Simulation summary

- cubic PbAgLi2 in F-43m, #216: r²SCAN TCR at 300 K 0.36 % per K, electrical resistivity at 77 K 2.4 uOhm cm, 8 nm wire resistivity at 300 K along the best of three axes 28 uOhm cm, electronic mean free path λ at T = 300 K weighted by contribution to the current 11 nm, τ_Drude (300 K) 9.6 fs, electronic contribution to the thermal conductivity at 300 K (Wiedemann–Franz law) 59 W/m·K
- hexagonal Al3Pd2Ca in P6/mmm, #191: r²SCAN TCR at 300 K 0.38 % per K, electrical resistivity at 77 K 2.7 uOhm cm, 8 nm wire resistivity at 300 K along the best of three axes 20 uOhm cm, electronic mean free path λ at T = 300 K weighted by contribution to the current 9.8 nm, τ_Drude (300 K) 13 fs, electronic contribution to the thermal conductivity at 300 K (Wiedemann–Franz law) 37 W/m·K
- B2 RuSi: r²SCAN TCR at 300 K 0.38 % per K, electrical resistivity at 77 K 0.63 uOhm cm, 8 nm wire resistivity at 300 K along the best of three axes 25 uOhm cm, electronic mean free path λ at T = 300 K weighted by contribution to the current 44 nm, τ_Drude (300 K) 33 fs, electronic contribution to the thermal conductivity at 300 K (Wiedemann–Franz law) 160 W/m·K
- tetragonal Cu4Ge in I4/m, #87: r²SCAN TCR at 300 K 0.36 % per K, electrical resistivity at 77 K 1.1 uOhm cm, 8 nm wire resistivity at 300 K along the best of three axes 18 uOhm cm, electronic mean free path λ at T = 300 K weighted by contribution to the current 15 nm, τ_Drude (300 K) 14 fs, electronic contribution to the thermal conductivity at 300 K (Wiedemann–Franz law) 110 W/m·K
- BaPtSb in P-6m2: r²SCAN TCR at 300 K 0.34 % per K, electrical resistivity at 77 K 9.8 uOhm cm, 8 nm wire resistivity at 300 K along the best of three axes 41 uOhm cm, electronic mean free path λ at T = 300 K weighted by contribution to the current 4.3 nm, τ_Drude (300 K) 6.1 fs, electronic contribution to the thermal conductivity at 300 K (Wiedemann–Franz law) 17 W/m·K
- L12 Cu3Pt: PBEsol+SOC TCR at 300 K 0.36 % per K, electrical resistivity at 77 K 0.70 uOhm cm, 8 nm wire resistivity at 300 K along the best of three axes 14 uOhm cm, electronic mean free path λ at T = 300 K weighted by contribution to the current 24 nm, τ_Drude (300 K) 29 fs, electronic contribution to the thermal conductivity at 300 K (Wiedemann–Franz law) 170 W/m·K
- B2 ScCu in Pm-3m: r²SCAN TCR at 300 K 0.35 % per K, electrical resistivity at 77 K 4.7 uOhm cm, 8 nm wire resistivity at 300 K along the best of three axes 30 uOhm cm, electronic mean free path λ at T = 300 K weighted by contribution to the current 4.1 nm, τ_Drude (300 K) 6.8 fs, electronic contribution to the thermal conductivity at 300 K (Wiedemann–Franz law) 31 W/m·K
- orthorhombic ordered Ba0.5Sr0.5PdIn2 in Amm2, #38: r²SCAN TCR at 300 K 0.34 % per K, electrical resistivity at 77 K 5.8 uOhm cm, 8 nm wire resistivity at 300 K along the best of three axes 47 uOhm cm, electronic mean free path λ at T = 300 K weighted by contribution to the current 8.6 nm, τ_Drude (300 K) 12 fs, electronic contribution to the thermal conductivity at 300 K (Wiedemann–Franz law) 27 W/m·K
- CaCu5-type YCu5 in P6/mmm: r²SCAN TCR at 300 K 0.35 % per K, electrical resistivity at 77 K 1.5 uOhm cm, 8 nm wire resistivity at 300 K along the best of three axes 11 uOhm cm, electronic mean free path λ at T = 300 K weighted by contribution to the current 12 nm, τ_Drude (300 K) 15 fs, electronic contribution to the thermal conductivity at 300 K (Wiedemann–Franz law) 85 W/m·K
- Y2AgIn in Fm-3m: r²SCAN TCR at 300 K 0.34 % per K, electrical resistivity at 77 K 13 uOhm cm, 8 nm wire resistivity at 300 K along the best of three axes 74 uOhm cm, electronic mean free path λ at T = 300 K weighted by contribution to the current 4.5 nm, τ_Drude (300 K) 9.9 fs, electronic contribution to the thermal conductivity at 300 K (Wiedemann–Franz law) 13 W/m·K
- orthorhombic CoYGe2 in Cmcm, #63: r²SCAN TCR at 300 K 0.36 % per K, electrical resistivity at 77 K 3.5 uOhm cm, 8 nm wire resistivity at 300 K along the best of three axes 22 uOhm cm, electronic mean free path λ at T = 300 K weighted by contribution to the current 6.6 nm, τ_Drude (300 K) 11 fs, electronic contribution to the thermal conductivity at 300 K (Wiedemann–Franz law) 35 W/m·K
- tetragonal ordered RhIn0.2Al0.8 in P4/mmm, #123: r²SCAN TCR at 300 K 0.38 % per K, electrical resistivity at 77 K 0.85 uOhm cm, 8 nm wire resistivity at 300 K along the best of three axes 36 uOhm cm, electronic mean free path λ at T = 300 K weighted by contribution to the current 39 nm, τ_Drude (300 K) 35 fs, electronic contribution to the thermal conductivity at 300 K (Wiedemann–Franz law) 110 W/m·K
- Zr2CSb in P63/mmc: PBEsol+SOC TCR at 300 K 0.38 % per K, electrical resistivity at 77 K 3.4 uOhm cm, 8 nm wire resistivity at 300 K along the best of three axes 31 uOhm cm, electronic mean free path λ at T = 300 K weighted by contribution to the current 5.7 nm, τ_Drude (300 K) 8.8 fs, electronic contribution to the thermal conductivity at 300 K (Wiedemann–Franz law) 32 W/m·K
- NaCl-type HfC: r²SCAN TCR at 300 K 0.51 % per K, electrical resistivity at 77 K 0.96 uOhm cm, electronic mean free path λ at T = 300 K weighted by contribution to the current 25 nm, τ_Drude (300 K) 28 fs, electronic contribution to the thermal conductivity at 300 K (Wiedemann–Franz law) 56 W/m·K, free-carrier plasma frequency 3.7 eV
- orthorhombic Al3Zr2 in Fdd2, #43: r²SCAN TCR at 300 K 0.38 % per K, electrical resistivity at 77 K 4.8 uOhm cm, 8 nm wire resistivity at 300 K along the best of three axes 38 uOhm cm, electronic mean free path λ at T = 300 K weighted by contribution to the current 6.0 nm, τ_Drude (300 K) 14 fs, electronic contribution to the thermal conductivity at 300 K (Wiedemann–Franz law) 21 W/m·K
- NiAs-type RhTe: PBEsol+SOC TCR at 300 K 0.35 % per K, electrical resistivity at 77 K 4.7 uOhm cm, 8 nm wire resistivity at 300 K along the best of three axes 35 uOhm cm, electronic mean free path λ at T = 300 K weighted by contribution to the current 4.7 nm, τ_Drude (300 K) 6.6 fs, electronic contribution to the thermal conductivity at 300 K (Wiedemann–Franz law) 30 W/m·K
- Pd2In in Pnma: r²SCAN TCR at 300 K 0.35 % per K, electrical resistivity at 77 K 2.1 uOhm cm, 8 nm wire resistivity at 300 K along the best of three axes 15 uOhm cm, electronic mean free path λ at T = 300 K weighted by contribution to the current 13 nm, τ_Drude (300 K) 16 fs, electronic contribution to the thermal conductivity at 300 K (Wiedemann–Franz law) 68 W/m·K
- LiCaSn in P-6m2: r²SCAN TCR at 300 K 0.36 % per K, electrical resistivity at 77 K 9.7 uOhm cm, 8 nm wire resistivity at 300 K along the best of three axes 86 uOhm cm, electronic mean free path λ at T = 300 K weighted by contribution to the current 7.6 nm, τ_Drude (300 K) 14 fs, electronic contribution to the thermal conductivity at 300 K (Wiedemann–Franz law) 14 W/m·K
- YPt4Au in F-43m: r²SCAN TCR at 300 K 0.34 % per K, electrical resistivity at 77 K 5.6 uOhm cm, 8 nm wire resistivity at 300 K along the best of three axes 42 uOhm cm, electronic mean free path λ at T = 300 K weighted by contribution to the current 5.1 nm, τ_Drude (300 K) 7.1 fs, electronic contribution to the thermal conductivity at 300 K (Wiedemann–Franz law) 30 W/m·K
- orthorhombic NiYC2 in Amm2, #38: r²SCAN TCR at 300 K 0.40 % per K, electrical resistivity at 77 K 8.2 uOhm cm, 8 nm wire resistivity at 300 K along the best of three axes 45 uOhm cm, electronic mean free path λ at T = 300 K weighted by contribution to the current 4.6 nm, τ_Drude (300 K) 7.6 fs, electronic contribution to the thermal conductivity at 300 K (Wiedemann–Franz law) 12 W/m·K
- cubic Al2Pd in Fm-3m, #225: r²SCAN TCR at 300 K 0.38 % per K, electrical resistivity at 77 K 0.90 uOhm cm, 8 nm wire resistivity at 300 K along the best of three axes 16 uOhm cm, electronic mean free path λ at T = 300 K weighted by contribution to the current 13 nm, τ_Drude (300 K) 11 fs, electronic contribution to the thermal conductivity at 300 K (Wiedemann–Franz law) 120 W/m·K
- tetragonal ZnRh5Sc2B2 in P4/mbm, #127: r²SCAN TCR at 300 K 0.39 % per K, electrical resistivity at 77 K 5.1 uOhm cm, 8 nm wire resistivity at 300 K along the best of three axes 36 uOhm cm, electronic mean free path λ at T = 300 K weighted by contribution to the current 6.5 nm, τ_Drude (300 K) 14 fs, electronic contribution to the thermal conductivity at 300 K (Wiedemann–Franz law) 20 W/m·K
- tetragonal Ga4La3Cl in I4/mcm, #140: r²SCAN TCR at 300 K 0.35 % per K, electrical resistivity at 77 K 9.4 uOhm cm, 8 nm wire resistivity at 300 K along the best of three axes 63 uOhm cm, electronic mean free path λ at T = 300 K weighted by contribution to the current 7.5 nm, τ_Drude (300 K) 14 fs, electronic contribution to the thermal conductivity at 300 K (Wiedemann–Franz law) 14 W/m·K
- Li2AgAl in F-43m: r²SCAN TCR at 300 K 0.39 % per K, electrical resistivity at 77 K 0.87 uOhm cm, 8 nm wire resistivity at 300 K along the best of three axes 18 uOhm cm, electronic mean free path λ at T = 300 K weighted by contribution to the current 14 nm, τ_Drude (300 K) 12 fs, electronic contribution to the thermal conductivity at 300 K (Wiedemann–Franz law) 110 W/m·K